Computed values

We ran TASK on interstitial H near the interface of amorphous SiO2 on β-Ga2O3(010) (1.6 Å into the amorphous SiO2 from interface 2, bonded to 1 O at charge +1, bonded to 1 Ga at charge -1) (remark: one site in one model; a metastable level in HSE06; includes a wider rearrangement of the stack; the H stays a proton, with its electrons on the stack's own atoms; its depth differs with its charge; the same calculation in HSE06 missed its lab check) and found that its (0/-1) charge-state transition level above the valence-band edge of β-Ga2O3 is 1.79 eV. When H interstitial near the a-Al2O3/β-Ga2O3(-201) interface (0.2 Å into the β-Ga2O3 from interface 1, bonded to 1 O at charge +1, bonded to 3 Al at charge -1) is calculated with r²SCAN (remark: one site in one model; one charge is only metastable; includes a wider rearrangement of the stack; not converged with the cell's size; the same calculation in HSE06 missed its lab check), the (+1/0) charge-state transition level above the valence-band edge of β-Ga2O3 is 4.76 eV and the (+1/-1) charge-state transition level above the valence-band edge of β-Ga2O3 is 3.38 eV.